With PBE0-D3(BJ)//ωB97X-D3(BJ), we obtain for dissociative electron capture by gaseous SnF₃(NH₂) to give SnF₂(NH₂) + F⁻ (remark: not checked against measurements) a thermochemical threshold E_th(0 K) of 1.25 eV.
With ωB97M-V//ωB97X-D3(BJ), we obtain for the gas-phase dissociative electron attachment e⁻ + Se(OEt)2 → Se(OEt) + OEt⁻ (remark: not checked against measurements) a thermochemical threshold E_th(0 K) of 0.79 eV.
Calculations on the gas-phase dissociative electron attachment e⁻ + C2H3 → C2H2 + H⁻ (parent molecule: vinyl radical) with ωB97M-V//ωB97X-D3(BJ) (remark: not checked against measurements) yield a thermochemical threshold E_th(0 K) of 0.77 eV.
With ωB97M-V//ωB97X-D3(BJ), we obtain for the gas-phase dissociative ionization e⁻ + Zn(OH)(dmap) → Zn(OH)⁺ + dmap + 2 e⁻ (dmap: 1-dimethylamino-2-propoxo) (remark: not checked against measurements) a thermochemical threshold E_th(0 K) of 12.88 eV.
With CCSD(T)//ωB97X-D3(BJ), we obtain for the gas-phase dissociative electron attachment e⁻ + ZnH(NEtMe) → ZnH + NEtMe⁻ (remark: not checked against measurements) a thermochemical threshold E_th(0 K) of 2.64 eV.
Calculations on the gas-phase dissociative electron attachment e⁻ + SiO → Si + O⁻ with PBE0-D3(BJ)//ωB97X-D3(BJ) (remark: not checked against measurements) yield a thermochemical threshold E_th(0 K) of 6.46 eV.
Calculations on dissociative ionization of gaseous CF₃CH=CHCF₃ to CF₃CHCCF₃⁺ + H + 2e⁻ by electron impact (parent molecule: (E)-1,1,1,4,4,4-hexafluoro-2-butene) with CCSD(T)//ωB97X-D3(BJ) yield a thermochemical threshold E_th(0 K) of 14.77 eV.
With ωB97M-V//ωB97X-D3(BJ), we obtain for the gas-phase dissociative attachment of an electron to [InF₃]2 (ionic fragment: InF₃⁻, neutral fragment: InF₃) (remark: not checked against measurements) a thermochemical threshold E_th(0 K) of -0.39 eV.
Calculations on the gas-phase ion-pair formation e⁻ + Co(allyl)(CO) → Co(CO)⁺ + allyl⁻ + e⁻ with PBE0-D3(BJ)//ωB97X-D3(BJ) (remark: not checked against measurements) yield a thermochemical threshold E_th(0 K) of 9.07 eV.
With CCSD(T)//ωB97X-D3(BJ), we obtain for the SiF(OH) + O⁺ + 2e⁻ channel in the electron ionization of gas-phase SiOF(OH) (remark: not checked against measurements) a thermochemical threshold E_th(0 K) of 18.98 eV.
Calculations on gas-phase negative ion formation via e⁻ + AsH₂(CF₃) → AsH(CF₃)⁻ + H with B2GP-PLYP-D3(BJ)//ωB97X-D3(BJ) (remark: not checked against measurements) yield a thermochemical threshold E_th(0 K) of 1.17 eV.
With PBE0-D3(BJ)//ωB97X-D3(BJ), we obtain for the gas-phase electron-impact dissociative ionization e + HOI → OH⁺ + I + 2e (remark: not checked against measurements) a thermochemical threshold E_th(0 K) of 14.90 eV.
With ωB97M-V//ωB97X-D3(BJ), we obtain for gas-phase negative ion formation via e⁻ + LuI₃ → LuI₂⁻ + I (remark: not checked against measurements) a thermochemical threshold E_th(0 K) of 1.70 eV.
Calculations on the SnBrI + I⁺ + 2e⁻ channel in the electron ionization of gas-phase SnBrI₂ with PBE0-D3(BJ)//ωB97X-D3(BJ) (remark: not checked against measurements) yield a thermochemical threshold E_th(0 K) of 11.44 eV.
Calculations on PF₃⁻ formation from Ru(PF₃)₃ by gas-phase DEA with loss of neutral Ru(PF₃)₂ with r²SCAN-D4//ωB97X-D3(BJ) (remark: not checked against measurements; a ground state's spin is unsure) yield a thermochemical threshold E_th(0 K) of 1.98 eV.
With ωB97M-V//ωB97X-D3(BJ), we obtain for the gas-phase dissociative electron attachment e⁻ + MoCl5(SMe) → MoCl5⁻ + SMe (remark: not checked against measurements; far from the other functionals; spin-contaminated) a thermochemical threshold E_th(0 K) of -3.67 eV.
With CCSD(T)//ωB97X-D3(BJ), we obtain for the gas-phase dissociative electron attachment e⁻ + SF → S⁻ + F (remark: not checked against measurements) a thermochemical threshold E_th(0 K) of 1.52 eV.
With r²SCAN-D4//ωB97X-D3(BJ), we obtain for gas-phase negative ion formation via e⁻ + MoH(CO)₅ → Mo(CO)₅⁻ + H (remark: not checked against measurements) a thermochemical threshold E_th(0 K) of -0.64 eV.
With CCSD(T)//ωB97X-D3(BJ), we obtain for the gas-phase dissociative ionization e⁻ + SbMe2(iPr) → SbMe(iPr) + CH3⁺ + 2 e⁻ (remark: not checked against measurements) a thermochemical threshold E_th(0 K) of 12.33 eV.
Calculations on the gas-phase dissociative ionization e⁻ + SnMe3(vinyl) → SnMe2(vinyl) + CH3⁺ + 2 e⁻ with PBE0-D3(BJ)//ωB97X-D3(BJ) (remark: not checked against measurements) yield a thermochemical threshold E_th(0 K) of 12.85 eV.
Calculations on electron-attachment-induced C₂H₄ loss from gas-phase SiCl₂(C₂H₄) giving SiCl₂⁻ with CCSD(T)//ωB97X-D3(BJ) (remark: not checked against measurements) yield a thermochemical threshold E_th(0 K) of -0.23 eV.
With PBE0-D3(BJ)//ωB97X-D3(BJ), we obtain for the gas-phase dissociative electron attachment e⁻ + GeH3Me → GeH2Me⁻ + H (remark: not checked against measurements) a thermochemical threshold E_th(0 K) of 2.14 eV.
Calculations on the gas-phase ion-pair formation e⁻ + CoMe(CO)4 → CoMe(CO)3⁻ + CO⁺ + e⁻ with ωB97M-V//ωB97X-D3(BJ) (remark: not checked against measurements; the double hybrid and the other functionals disagree) yield a thermochemical threshold E_th(0 K) of 13.81 eV.
With B2GP-PLYP-D3(BJ)//ωB97X-D3(BJ), we obtain for the gas-phase dissociative ionization e⁻ + AlF2I → AlFI⁺ + F + 2 e⁻ (remark: not checked against measurements) a thermochemical threshold E_th(0 K) of 14.21 eV.